Computed values

Task: estimate the r2SCAN result for the neutral Rh_{Sn} defect in SnPdPtRh (space group Pmmm) (32-atom cell).
Answer: density of states within about 0.4 eV of the Fermi level 0.924 states/eV per atom

Q: What does PET-OMat-S (machine-learned potential) give for the neutral V_{Ta} defect (site 2 of 2) in Ta4Hf3C7 (space group C2/m) (42-atom cell, from the pure elements)?
A: The defect formation energy is 4.0 eV.

Task: estimate the PBEsol result for the (10-10) surface of Ti3TaSn2 (space group P-3m1) (12.1 Å film).
Answer: work function 4.2 eV

Task: estimate the r2SCAN result for the (1 1 0) Ga4Rh5Mo surface (space group P4/mmm) (8.1 Å film).
Answer: calculated band gap 0.0 eV

Task: estimate the HISS result for a (11-20)-oriented slab of Al2Pt4YMg (about 9 Å thick (on the ordered crystal's own axes)).
Answer: work function 4.4 eV

Task: estimate the PBEsol result for a neutral Cu-on-In antisite in MgCuIn4 (space group I4/mcm) (24-atom cell, from the pure elements).
Answer: defect formation energy 0.6 eV

Task: estimate the SevenNet-0 (machine-learned potential) result for PbCa3Ge2O8 (space group C2).
Answer: shear modulus (Hill average) 32.40 GPa, Young's modulus (Hill average) 86.38 GPa, highest zone-centre vibration of the computed cell 708.6 cm⁻¹, Poisson's ratio (Hill average) 0.333, longitudinal speed of sound in a polycrystal 5.225 km/s and transverse speed of sound in a polycrystal 2.614 km/s

Task: estimate the r2SCAN result for a neutral Co-on-Zr antisite in ZrCo3Si2 (space group P6/mmm) (36-atom cell).
Answer: density of states within about 0.4 eV of the Fermi level 0.592 states/eV per atom, spin polarisation near the Fermi level -10.15 %, net spin moment of the cell 2.215 μB and largest spin moment on one atom 1.904 μB

Q: What does PBEsol give for CrCdF6 (space group R-3)?
A: The largest spin moment on one atom is 1.700 μB.

Q: What does HSE06 give for the (1 0 0) TlHgCl surface (space group P4/nmm) (10.9 Å film)?
A: The calculated smallest direct gap is 2.138 eV.

Q: What does LDA give for the neutral Ge_{i} defect in La4Ge3 (space group I-43d) (28-atom cell)?
A: The density of states within about 0.4 eV of the Fermi level is 0.599 states/eV per atom.

Q: What does r²SCAN+D3(BJ)-ATM give for the (0 1 0) TaInBaO5 surface (space group C2/c) (9.7 Å film)?
A: The ionization energy is 5.4 eV.